Calculated properties

NH3 adsorbed on the bare (111) facet of Pd (molecularly adsorbed at 0.95 per nm²) was studied in rev-vdW-DF2, where its shortest adsorbate–surface N–Pd distance equals 2.14 angstrom.